At the r2SCAN ΔSCF on r2SCAN+rVV10 geometries level, a surface Ta atom (bonded to 5 N, and to F of the adsorbate; 0.7 Å below the adsorbate-free surface's top heavy atom) beside intact adsorbed hexafluorobutadiene on bare cubic TaN(100), distorted (coverage 0.65 per nm²) (remark: its lab check passed, but had no case like this; the thin slab distorts; the surface is metastable, as it has a lower form; the slab is probably too thin, so it may be 0.4 eV off; at best metastable, as a reacted form is lower) shows a core-level Ta 4f7/2 binding-energy shift (relative to the substrate's own line) of 0.04 eV, an initial-state part of the Ta 4f7/2 shift (relative to the substrate's own line) of -0.03 eV and a final-state (screening) part of the Ta 4f7/2 shift (relative to the substrate's own line) of 0.07 eV. At the PBEsol ΔSCF on r2SCAN+rVV10 geometries level, a Ta atom (in a molecule with no bond to the surface; bonded to 4 N) of intact adsorbed Ta(NtBu)(NEt2)3 on β-Si$_{3}$N$_{4}$ (0001) facet functionalized with NH$_{2}$ at 6.0/nm² and NH at 6.0/nm² (coverage 0.67 × 10¹⁴ cm⁻²) (remark: not checked against measurements; less sure for a transition metal in a compound) shows a core-level Ta 4f7/2 binding-energy shift (relative to Ta bonded to 4 N in gaseous Ta(NtBu)(NEt2)3) of -0.61 eV. At the r2SCAN ΔSCF on r2SCAN+rVV10 geometries level, a Ta atom (in Br5Ta; bonded to 5 Br, and to O of the surface) of reacted TaBr5 (turned into Br5HOTa (with OH from the slab, with no bond to the surface)) on hydroxylated α-Al2O3(0001), with 15.3 bridging OH per nm² (coverage 0.73 per nm²) (remark: not checked against measurements; other products may be lower; less sure, as electrons probably drifted into a level that the hole pulls down; less sure for a transition metal in a compound) shows a core-level Ta 4f7/2 binding-energy shift (relative to Ta bonded to 5 Br in gaseous TaBr5) of -2.54 eV and a final-state (screening) part of the Ta 4f7/2 shift (relative to Ta bonded to 5 Br in gaseous TaBr5) of -0.88 eV. At the RPBE ΔSCF on r2SCAN+rVV10 geometries level, a Ta atom (bonded to 5 F, and to O of the surface) of intact adsorbed TaF5 on Ir(111), with a quarter layer of O in fcc hollows (2×2) (coverage 0.98 per nm²) (remark: not checked against measurements; a bond of the surface opens; less sure for a transition metal in a compound) shows a core-level Ta 4f7/2 binding-energy shift (relative to Ta bonded to 5 F in gaseous TaF5, after adding the adsorbate-free surface's work function) of -4.55 eV. At the PBEsol ΔSCF on r2SCAN+rVV10 geometries level, a Ta atom (in Cl4Ta; bonded to 4 Cl, and to O of the surface) of the adsorbed product of the step O-H* + TaCl5 → O-TaCl4* + HCl on a-Ta$_{2}$O$_{5}$ (4.7 OH/nm²) (coverage 0.79 × 10¹⁴ cm⁻²) (remark: its lab check passed, but had no case like this; one small patch, and a learned potential made the glass; the surface is metastable, as it has a lower form; the product may have lower forms; less sure for a transition metal in a compound) shows a core-level Ta 4f7/2 binding-energy shift (relative to the substrate's own line) of 0.30 eV. According to HSE06 ΔSCF on r2SCAN+rVV10 geometries, a Ta atom (in C10H30N5Ta; bonded to 5 N, and to O of the surface) of reacted Ta(NMe2)5 (split into C8H24N4Ta (on Hf and O) and C2H6N (on Hf)) on clean m-HfO$_{2}$(001) (coverage 0.95 × 10¹⁴ cm⁻²) (remark: not checked against measurements; the surface is metastable, as it has a lower form; includes a rearrangement of the slab; other products may be lower; less sure for a transition metal in a compound) has a core-level Ta 4f7/2 binding-energy shift (relative to Ta bonded to 5 N in gaseous Ta(NMe2)5) of 1.33 eV.